DFT results

Task: estimate the r2SCAN result for Ca3MgCdO5 (Cm).
Answer: shear modulus μ 77 GPa and elastic modulus (E) 192 GPa

Q: What does r²SCAN+rVV10 give for C7N2S2F5 (C2/c)?
A: The shear modulus μ is 7 GPa and the elastic modulus (E) is 18 GPa.

Task: estimate the r2SCAN result for Ge3SbTe2 (P3m1).
Answer: shear modulus μ 14 GPa and elastic modulus (E) 37 GPa

Task: estimate the r²SCAN+U result for ZnNiO2 (R-3m).
Answer: shear modulus μ 85 GPa and elastic modulus (E) 225 GPa

Task: estimate the r2SCAN result for Li2Ga2TiGeO8 (P222_1).
Answer: shear modulus μ 84 GPa and elastic modulus (E) 216 GPa

Q: What does r²SCAN+rVV10 give for La3GeC (Pm-3m)?
A: The shear modulus μ is 43 GPa and the elastic modulus (E) is 106 GPa.

Q: What does r2SCAN give for Fe7Ni2 (P-3m1)?
A: The shear modulus μ is 89 GPa and the elastic modulus (E) is 229 GPa.

Q: What does r2SCAN give for Y7Cr8O24 (Cm)?
A: The shear modulus μ is 100 GPa and the elastic modulus (E) is 257 GPa.

Q: What does r2SCAN give for LaCu3Ni4O12 (Im-3)?
A: The shear modulus μ is 98 GPa and the elastic modulus (E) is 256 GPa.

Q: What does r2SCAN give for Ruddlesden–Popper Ba3Zr2O7?
A: The shear modulus μ is 70 GPa and the elastic modulus (E) is 179 GPa.

Q: What does r2SCAN give for Pd5Tl3 (Cmcm)?
A: The shear modulus μ is 31 GPa and the elastic modulus (E) is 87 GPa.

Task: estimate the r2SCAN result for ZrSiO (P4/nmm).
Answer: shear modulus μ 122 GPa and elastic modulus (E) 300 GPa

Task: estimate the r²SCAN+rVV10 result for RbAgZrSeS2 (Cmcm).
Answer: shear modulus μ 22 GPa and elastic modulus (E) 56 GPa

Task: estimate the r²SCAN+rVV10 result for V3F14 (P2_1/c).
Answer: shear modulus μ 7 GPa and elastic modulus (E) 17 GPa

Task: estimate the r2SCAN result for NdMo6Sb2Te6 (R-3).
Answer: shear modulus μ 33 GPa and elastic modulus (E) 84 GPa

Q: What does r²SCAN+U give for SrLaCrO4 (I4mm)?
A: The shear modulus μ is 89 GPa and the elastic modulus (E) is 224 GPa.